fcc Al (110) on an orthorhombic Ag$_5$SbS$_4$ (010) substrate; r²SCAN+rVV10; minimum atom–atom distance between film and substrate 2.20 Å; interfacial dipole energy -1.53 eV
cubic Li$_2$S (110)/rhombohedral SrZrN$_2$ (10-14) heterointerface; r²SCAN+rVV10 with HSE06 band edges; VBO (film − the substrate) -1.78 eV; CBO (film − the substrate) 1.40 eV
Pm-3m HoHg(110) on Fm-3m Cu(110), fit 2; r²SCAN+rVV10; work of separation 3.11 J m-2; minimum atom–atom distance between film and substrate 2.69 Å; contact potential difference V$_{CPD}$ -0.742 eV
Fm-3m BaF2(110) on F-43m ScNiBi(110), fit 2; r²SCAN+rVV10 with HSE06 band edges; VBO (film − the substrate) -7.17 eV; CBO (film − the substrate) 1.46 eV
Fm-3m Au(100) on Cmce KO(010); r²SCAN+rVV10 with HSE06 band edges (remark: this method failed a lab check: a barrier's change between two metals on one substrate); n-type barrier height 3.27 eV; p-type barrier height 0.967 eV
P21/m PbTi3O7(101) on R-3m RbHoS2(11-20); r²SCAN+rVV10; work of separation 0.833 J m-2; minimum atom–atom distance between film and substrate 2.23 Å; interfacial dipole energy 0.774 eV
tetragonal Ba$_2$TiSi$_2$O$_8$ (100)/hexagonal BeO (10-10) heterointerface; r²SCAN+rVV10 with HSE06 band edges; VBO (film − the substrate) -0.361 eV; CBO (film − the substrate) -4.09 eV
vacancy-ordered double perovskite Cs$_2$ZrCl$_6$ (110)/cuprite Cu$_2$O (110) heterointerface; r²SCAN+rVV10 with HSE06 band edges; VBO (film − the substrate) -3.33 eV; CBO (film − the substrate) -0.356 eV
trigonal Ta$_2$C (0001) on a trigonal La$_2$O$_3$ (0001) substrate; r²SCAN+rVV10 (remark: this method failed a lab check: work of separation); work of separation 1.88 J m-2
fcc Cu (110) on a cubic Cu$_3$TaS$_4$ (110) substrate, coincidence cell 3; r²SCAN+rVV10 with HSE06 band edges (remark: this method failed a lab check: a barrier's change between two metals on one substrate); n-type barrier height 1.25 eV; p-type barrier height 1.59 eV
tetragonal HfO$_2$ (001)/orthorhombic Sr$_3$Sn$_2$O$_7$ (100) heterointerface; r²SCAN+rVV10 with HSE06 band edges; VBO (film − the substrate) -0.819 eV; CBO (film − the substrate) 1.36 eV
baddeleyite-type ZrO$_2$ (111)–Au (111) interface; r²SCAN+rVV10 with HSE06 band edges; n-type barrier height 1.98 eV [measured: Au on ZrO2: Schottky barrier for electrons 3.5 eV (ALD film on (100) Si, internal photoemission)]
fcc Ag (110) on an orthorhombic La$_4$O$_4$Se$_3$ (110) substrate; r²SCAN+rVV10 (remark: this method failed a lab check: work of separation); work of separation 1.20 J m-2
trigonal Te (10-10) on a rhombohedral ZnSnO$_3$ (11-20) substrate; r²SCAN+rVV10; work of separation 0.632 J m-2; minimum atom–atom distance between film and substrate 2.24 Å; interfacial dipole energy -1.17 eV
Se4 V5 in C2/m; r2SCAN; modulus of elasticity in shear 42 GPa; Young's modulus 102 GPa
fcc Pt (111) on a hexagonal Tm (0001) substrate; r²SCAN+rVV10; work of separation 5.48 J m-2; minimum atom–atom distance between film and substrate 2.59 Å; contact potential difference V$_{CPD}$ 2.32 eV